Within revTPSS, a nanosheet of SnGeCr$_2$Te$_6$ (remark: doubtful: it includes the strain energy of another functional's geometry) is found to have a ΔE$_{mix}$ vs. isostructural 2D GeCrTe$_3$ and 2D SnCrTe$_3$ of 3.525 meV per atom.